Simulation summary

Nb3TaPN3 (space group Pm), neutral H_i center, supercell of 32 atoms by AM05 (remark: doubtful: the average over energy may be far from the value at the Fermi level itself, and can even change the other way) => near-Fermi-level density of states (DOS, window half-width ≈ 0.4 eV) 0.145 states/eV per atom
La2Si2O7 (space group P21/m), N substituting for O (site 4 of 5), 1 in 28 by MACE-MPA-0 (machine-learned potential) => substitution energy E_sub 4.8 eV
GaInCdSe4 (space group I-4) by DFT (PBE) (remark: doubtful) => static k value 11
W2MoSe3Te3 (space group Cm) by DFT-LDA (remark: doubtful: it includes the strain energy of another functional's geometry) => excess enthalpy over a mechanical mixture of R3m MoSeTe and R3m WSeTe -1.630 meV/atom